Simulation summary

CoPtCu5 (space group Cm, no. 8) (+1% biaxial strain in the (001) plane) was studied in EAM (force field), where its energy relative to the unstrained cell equals 1.855 meV/atom and its mean in-plane stress, positive in tension equals 2.477 GPa.
CsCrTe2 (space group R3m, no. 160) (-0.5% biaxial strain in the (0001) plane) was studied in MACE-MPA-0 (machine-learned potential), where its energy relative to the unstrained cell equals 0.343 meV/atom and its mean in-plane stress, positive in tension equals -0.331 GPa.
Within r2SCAN meta-GGA, Lu5Se4S (space group I4/mmm) (-2% biaxial strain in the (001) plane) (remark: doubtful) is found to have an energy relative to the unstrained cell of 11.38 meV/atom.
Within PET-OMAD-S (machine-learned potential), tetragonal β-bismuth sesquioxide (+1% biaxial strain in the (001) plane) is found to have an energy relative to the unstrained cell of 0.612 meV/atom and a mean in-plane stress, positive in tension of 0.574 GPa.
2H β-gallium monoselenide (+2% uniaxial strain along [11-20]) was studied in r²SCAN+D3(BJ), where its energy relative to the unstrained cell equals 2.715 meV/atom and its uniaxial stress, positive in tension equals 1.815 GPa.
Rh2CoPtAl4 (space group R-3m, no. 166) (-2% biaxial strain in the (0001) plane) was studied in r2SCAN meta-GGA (remark: doubtful), where its energy relative to the unstrained cell equals 13.85 meV/atom and its mean in-plane stress, positive in tension equals -8.558 GPa.
Sr6Pt2Au (space group P-31m, no. 162) (+2.4% biaxial strain in the (0001) plane, other dimensions held) was studied in DFT (PBEsol), where its energy relative to the unstrained cell equals 8.399 meV/atom and its mean in-plane stress, positive in tension equals 1.433 GPa.
Ta5Rh (space group Cmmm) (+2% uniaxial strain along [100]) was studied in BEEF-vdW, where its energy relative to the unstrained cell equals 2.913 meV/atom and its uniaxial stress, positive in tension equals 2.846 GPa.